Computed values

Within DFT-r2SCAN, triclinic Li2CaMgBr4Cl2 (P1) is found to have a mean nearest-neighbour (NN) distance of bromine for a coordination number of 4 of 2.764 Å.
Within WC, trigonal Li3YP2 (P-3m1) is found to have a theoretical minimum direct band gap of 1.092 eV.
Within DFT-r2SCAN, Hg2SSe (R3m) (on the lattice of Cd2SSe) is found to have an average nearest-neighbor distance of 2.571 Å and an average Hg-site bond length (4 nearest neighbors) of 2.602 Å.
tetragonal CaGa2Se4 (P-42m) was studied in HISS, where its theoretical minimum direct band gap equals 2.562 eV, its elastic stiffness c11 equals 53.51 GPa, its elastic stiffness c12 equals 45.98 GPa, its elastic stiffness c13 equals 23.54 GPa, its elastic stiffness c33 equals 58.96 GPa and its elastic stiffness c44 equals -0.27 GPa.
BiAlF6 (R-3) (at 12 GPa) was studied in DD-r2SCANH+SOC, where its theoretical band gap E_g equals 8.15 eV.
Within mBEEF, tetragonal Zn2SnSiN4 (I-4) is found to have an atomic volume of 11.9 Å3/atom.
hexagonal Hf2ZrTiN4 (P-6m2) was studied in LDA (VWN), where its density of states within about 0.2 eV of the Fermi energy equals 0.286 states/eV per atom.
Within r2SCAN+D3(BJ), monoclinic Ga2TeSe (Pm) is found to have an incompressibility of 28 GPa.
Y2CBr2 (R-3m) (+3.6% shear strain between [11-20] and [0001]) was studied in r2SCAN+rVV10, where its strain energy equals 0.963 meV/atom and its τ equals 0.356 GPa.
Within DFT-PBEsol, rhombohedral Ca2STe (R-3m) is found to have an atomic volume of 26.5 Å3/atom.
CdGdNiGe2 (F222) was studied in DFT-PBEsol, where its density of states within about 0.4 eV of the Fermi energy equals 0.602 states/eV per atom, its spin polarisation of the electronic states near the Fermi level equals -50.20 %, its maximum zone-centre vibrational frequency of the computational cell equals 276.6 cm^-1 and its largest local spin magnetic moment μ_spin equals 6.981 Bohr magnetons.
Within DFT-PBEsol, orthorhombic Pt5Cu (Cmmm) is found to have an incompressibility of 270 GPa.
monoclinic In3AlNP3 (Cm) (strained +3.6% in shear between [001] and [010]) was studied in DFT (LDA), where its strain energy equals 3.413 meV/atom and its τ equals 1.483 GPa.
tetragonal Pb2LaNbO6 (I4/m) was studied in WC, where its orientationally averaged effective hole mass (harmonic average) equals 0.660 mₑ.
orthorhombic TaNb2WP4 (Pmm2) was studied in HISS, where its theoretical band gap E_g equals 0.00 eV.
Within vdW-DF2, orthorhombic InAl3N3P (Amm2) is found to have a density of states within about 0.2 eV of the Fermi energy of 0.082 states/eV per atom.